First-principles data

compound & space group & functional & E$_{form}$ [eV/atom] \\
\hline
tetragonal YAu$_{4}$Al$_{3}$ & P4/mmm & DFT (r2SCAN) & -0.54 \\
triclinic C$_{6}$H$_{12}$CaO$_{12}$S$_{2}$ & P$\bar{1}$ & r2SCAN+rVV10 & -1.03 \\
orthorhombic ZrNb$_{2}$Sb & Cmcm & DFT (r2SCAN) & -0.45 \\
triclinic C$_{6}$H$_{16}$CoN$_{10}$O$_{8}$ & P$\bar{1}$ & r2SCAN+rVV10 & -0.51 \\
cubic TaFeRuZn & F$\bar{4}$3m & DFT (r2SCAN) & -0.14 \\
YZr2Zn3 & P4/mmm & DFT (r2SCAN) & -0.32 \\
Ti5Sb3N & P63/mcm & DFT (r2SCAN) & -0.83 \\
orthorhombic CaPdZn$_{3}$ & Cmcm & DFT (r2SCAN) & -0.38 \\
rhombohedral ThPa$_{4}$O$_{10}$ & R$\bar{3}$m & DFT (r2SCAN) & -3.90 \\
cubic Cs$_{2}$KAlH$_{6}$ & Fm$\bar{3}$m & DFT (r2SCAN) & -0.35 \\
tetragonal La$_{2}$Au$_{4}$Al$_{3}$Ge & P$\bar{4}$m2 & DFT (r2SCAN) & -0.77 \\
tetragonal Sc$_{4}$Mg$_{5}$Hf & P4/mmm & DFT (r2SCAN) & 0.01 \\
orthorhombic Ba$_{2}$MnTaO$_{6}$ & Pnma & r2SCAN+U & -3.07 \\
orthorhombic AmZrF$_{6}$ & Cmme & DFT (r2SCAN) & -3.99 \\
hexagonal Hf$_{6}$PtSb$_{2}$ & P$\bar{6}$2m & DFT (r2SCAN) & -0.69 \\
orthorhombic Y$_{3}$Fe$_{2}$Si$_{3}$ & Cmcm & DFT (r2SCAN) & -0.64 \\